According to GW (G₀W₀@r2SCAN), Kr (P63/mmc) has a calculated lowest direct bandgap of 11.68 eV. In the lab, Kr (solid, Fm-3m) shows a band gap of 11.7 eV (20 K, optical absorption).